the ML GaSe/ML Al2Se3 vdW heterostructure (Al2Se3 in the polar α-In2Se3 phase) (1×1-on-1×1 interface, polar layer strained to the common lattice, its dipole oriented away from the GaSe adjoining its hexacoordinate side) was studied in HSE06 on r2SCAN+rVV10 geometries (remark: not checked against measurements), where its computed energy gap equals 1.48 eV.
Within r2SCAN+rVV10, a shorted capacitor of polar (Pca21) Hf0.5Zr0.5O2 (001) between Si-ended CoSi2(001) electrodes (8 cation planes thick, ordered alloy, fluorite-type CoSi2 strained to fit the film, abrupt single-domain model, polarization counted from cubic fluorite, with 1/2 H added for each outermost cation at its top interface, polarized away from the top interface) (remark: not checked against measurements; the electrode is strained by up to 5.1%) is found to have a change in conduction band offset at the top electrode relative to the stoichiometric interface of -0.16 eV.
Within HSE06, Nb(Zr)-Cl(O) in monoclinic O2Zr in P21/c (charge 0, spin 1, on the O site with 3 Zr at a mean 2.09 Å, about C1 symmetry, nucleus: Zr with 6 O at 2.04 to 2.26 Å and 1 Cl at 2.62 Å, 3.6 Å from the atom with the most spin) (remark: hardly checked against measurements for such a metal; the isotropic part is numerically unsure by about 3 MHz; the isotropic part lacks core polarization) is found to have a ⁹¹Zr isotropic hyperfine coupling constant of -4.10 MHz.
the vapor-phase ligand metathesis of TiF4 with In(CH3)3 giving Ti(CH3)F3 and In(CH3)2F was studied in transition-state theory with Eckart tunneling on PBE0-D3(BJ)//ωB97X-D3(BJ) (remark: not checked against measurements; a lower saddle may exist; overstated, as the saddle lies below the reactants), where its log10(k_∞/cm³ molecule⁻¹ s⁻¹) at 100 °C equals -18.6, its log10(k_∞/cm³ molecule⁻¹ s⁻¹) at 200 °C equals -16.6, its log10(k_∞/cm³ molecule⁻¹ s⁻¹) at 300 °C equals -16.0 and its log10(k_∞/cm³ molecule⁻¹ s⁻¹) at 400 °C equals -15.8.